The neutral V_{O} defect in strontium zinc oxide (SrZnO2) in P3_121 (36-atom cell, from the pure elements) was studied in SevenNet-0 (machine-learned potential), where its defect formation energy equals 4.43 eV.

Within HSE06 hybrid DFT, a neutral Sn-on-Se antisite (next to 3 Ge and 3 Sn) in Sn3Ge4Se2Te5 in Cm (42-atom cell, from the pure elements) (remark: doubtful: it includes the strain energy of another functional's geometry) is found to have a defect formation energy of 1.71 eV.

Within r2SCAN meta-GGA, a neutral C interstitial in MoPt2SiGe2 in Pmc21 (24-atom cell, from the pure elements) is found to have a defect formation energy of 2.28 eV.

The neutral Ga_{i} defect in BaGaAlS4 in P4/nbm (28-atom cell, from the pure elements) was studied in r2SCAN meta-GGA, where its defect formation energy equals 2.10 eV.

A neutral Se vacancy in Hg2ZnSeTe2 in P3m1 (24-atom cell, from the pure elements) was studied in DFT-LDA, where its defect formation energy equals 1.86 eV.

Within MACE-MPA-0 (machine-learned potential), the neutral V_{Y} defect (next to 4 Bi and 2 S) in Y5Bi4S in I4/m (30-atom cell, from the pure elements) is found to have a defect formation energy of 2.20 eV.

Within r2SCAN meta-GGA, the neutral V_{P} defect in SrAuP in Pmmm (24-atom cell, from the pure elements) is found to have a defect formation energy of 1.52 eV.

Within DFT (PBEsol), the neutral V_{Pd} defect in Sr3Pd6Bi2Sb in P-3m1 (36-atom cell, from the pure elements) is found to have a defect formation energy of 0.82 eV.

Within r2SCAN meta-GGA, the neutral V_{Fe} defect (14-fold site) in A15 iron (32-atom cell, from the pure elements) is found to have a defect formation energy of 1.87 eV.

The neutral V_{Au} defect in CaAuBi in Cmc2_1 (24-atom cell, from the pure elements) was studied in DFT (PBEsol), where its defect formation energy equals 0.46 eV.

A neutral Ti vacancy (site 2 of 2) in TiSi2C3 in Cm (48-atom cell, from the pure elements) was studied in DFT (PBEsol), where its defect formation energy equals 5.94 eV.

Within r2SCAN+rVV10, the neutral V_{Ca} defect in Ca2Nb3O8 in C2/m (26-atom cell, from the pure elements) (remark: doubtful: a missing or small moment may come from starting with too little spin, or none) is found to have a defect formation energy of 3.81 eV.

Within r2SCAN meta-GGA, the neutral Si_{i} defect in Sr2Zn3Al4Si in P-4m2 (30-atom cell, from the pure elements) is found to have a defect formation energy of 2.85 eV.

Within r2SCAN+rVV10, the neutral V_{Rh} defect (10-fold site) in Rh5Sn7 in I4mm (36-atom cell, Sn-rich) is found to have a defect formation energy of 0.58 eV.

Within vdW-DF2, the neutral V_{Cu} defect in Cs2RbK2CuSb2 in R-3m (32-atom cell, from the pure elements) (remark: doubtful: it includes the strain energy of another functional's geometry) is found to have a defect formation energy of 0.71 eV.

The neutral In_{Mg} defect (site 4 of 4) in Sr2Mg5In3 in P-4m2 (30-atom cell, from the pure elements) was studied in r2SCAN meta-GGA, where its defect formation energy equals -0.93 eV.